First-principles data

Within ωB97X-D3(BJ), the vapor-phase ligand metathesis of ReCl₅ with Al(CH₃)₃ giving Re(CH₃)Cl₄ and Al(CH₃)₂Cl is found to have a Re-Cl distance (reacting bond in the first reactant) of 2.29 Å, a Re-Cl Mayer bond order (reacting bond in the first reactant) of 1.04, a Hirshfeld charge on the Re in the first reactant of 0.46 e, a Al-C distance (reacting bond in the second reactant) of 1.96 Å, a Al-C Mayer bond order (reacting bond in the second reactant) of 1.05 and a Hirshfeld charge on the Al in the second reactant of 0.59 e.